{"formula": "bare TiN(100)", "case": "reaction Mo(PhEt)2 → C16H19Mo* + H* (by C-H scission, on the surface's metal atoms; Mo(PhEt)2 = bis(ethylbenzene)molybdenum) at a full inhibitor layer of trimethoxy(propyl)silane (bound by Si(nPr)(OMe)3 → SiC5H13O2* + CH3O*; 1.7 per nm²), less one molecule per cell,, 1.78 nm² cell", "xc": "r2SCAN+rVV10", "remark": "an unconfirmed saddle; its electronic state is in doubt", "Bader charge of the reacting Ti atom at the transition state [e]": 1.91, "Bader charge of the reacting C atom at the transition state [e]": -0.27, "Bader charge of the reacting H atom at the transition state [e]": -0.14}